Task: estimate the PBE0-D3(BJ)/SMD//B3LYP-D4 result for aqueous-phase scission of the silicon–germanium bond in SiH(OH)$_{2}$-GeH$_{3}$ (a molecular model for SiGe) by the HF$_{2}$⁻ ion (3 additional explicit water molecules, 1 M etchant, associative mechanism) (remark: this method missed its lab check).
Answer: Gibbs energy of the reactant complex relative to the separated reactants (25 °C) 8.1 kJ/mol, Gibbs energy of the first transition state relative to the separated reactants (Si-F forms, 25 °C) 51.0 kJ/mol, Gibbs energy of the first intermediate relative to the separated reactants (adduct, 25 °C) 27.4 kJ/mol, Gibbs energy of the second transition state relative to the separated reactants (Si-Ge breaks, 25 °C) 37.0 kJ/mol, Gibbs energy of the second intermediate relative to the separated reactants (with the bond broken and a new group on the center, 25 °C) 10.9 kJ/mol and Gibbs energy of the third transition state relative to the separated reactants (3 H transfers, 25 °C) 15.7 kJ/mol

Q: What does r2SCAN-D4/SMD//B3LYP-D4 give for H$_{3}$O⁺-assisted B–O bond scission by aqueous HF in the BF$_{2}$–OSi(OH)$_{3}$ cluster model of borosilicate glass (extra explicit H2O: 3, etchant: 1 mol/L, preassociated, mechanism: associative) (remark: this method missed its lab check; the change with temperature is unreliable; rough, as its top isn't a saddle)?
A: The log10 of the Eyring rate per bond in s⁻¹ (80 °C, 1 mol/L of preassociated etchant) is 3.4.

Q: What does r²SCAN give for an O atom (bonded to 2 In and 1 Ga; to 2 In, 1 Ga and 1 Zn without the defect; 3.34 Å from the defect) at interstitial H (charge -1; as H on metal; nearest metals Ga at 1.5 Å, Ga at 2.8 Å, Zn at 3.0 Å, Ga at 3.1 Å and Zn at 3.7 Å) in low-density amorphous InGaZnO$_{4}$ (5.24 g/cm³) (remark: such values missed their lab check; a learned potential made the glass; usually not the lowest form at this charge)?
A: The quadrupole coupling C_Q of ¹⁷O is 3.32 MHz and the field-gradient asymmetry η is 0.71.

Q: What does r2SCAN+rVV10 give for charge-compensated Y-doped tetragonal Hf$_{0.5}$Zr$_{0.5}$O$_{2}$ (P42/nmc) with Y on 6.25% of cation sites and vacancies on 1.56% of O sites (in-plane lattice fixed to the polar phase's (111) plane at -1% biaxial strain, most stable orientation of this phase, one Hf$_{15}$Zr$_{15}$Y$_{2}$O$_{63}$ special quasirandom structure) (remark: not checked against measurements)?
A: The shortest edge of the pseudocubic cell is 5.089 Å, the middle edge of the pseudocubic cell is 5.093 Å and the longest edge of the pseudocubic cell is 5.163 Å.

Q: What does CCSD(T)//ωB97X-D3(BJ) give for the vapor-phase conversion of Zn(C$_{2}$H$_{5}$)$_{2}$ and OH into Zn(CH$_{3}$CH)(C$_{2}$H$_{5}$) and H$_{2}$O by an abstraction mechanism (remark: the same calculation in ωB97M-V missed its lab check on activation energies; its basis overbinds saddles with such heavy atoms, so the barrier is probably too low)?
A: The activation enthalpy at 298 K (from separated reactants, doublet path) is -53.7 kJ/mol.

Q: What does harmonic transition-state theory on optB88-vdW//rev-vdW-DF2 give for *Zn(C$_{2}$H$_{5}$)Cl → *Zn(C$_{2}$H$_{5}$) + *Cl over Mo(110) (remark: the same calculation in rev-vdW-DF2 missed its lab check on barriers; no saddle, as the path falls straight to the products; a reactant or product has no intact minimum)?
A: The log10 of the backward rate constant in s⁻¹ (300 °C, per site at unit coverages) is 3.9.

Task: estimate the ωB97M-V/SMD//B3LYP-D4 result for neutral Si–N hydrolysis of Si(NH$_{2}$)$_{2}$F-NHSiH$_{3}$ (Si3N4 cluster model) in water (in neat water with 2 additional explicit waters, associative route) (remark: this method missed its lab check).
Answer: Gibbs energy of the fourth intermediate relative to the separated reactants (adduct, 25 °C) 11.3 kJ/mol, Gibbs energy of the fifth transition state relative to the separated reactants (Si-N breaks, 25 °C) 30.6 kJ/mol and Gibbs energy of the product complex relative to the separated reactants (25 °C) -64.8 kJ/mol

Task: estimate the r2SCAN + SOC result for TiP-type ZrP (at the r2SCAN equilibrium geometry).
Answer: ballistic conductance per area (across the (0001) plane) 0.226 ×10¹⁵ S/m², ballistic conductance per area (across the (10-10) plane) 0.314 ×10¹⁵ S/m², ballistic conductance per area (across the (11-20) plane) 0.323 ×10¹⁵ S/m² and ballistic conductance per area (across the (10-11) plane) 0.310 ×10¹⁵ S/m²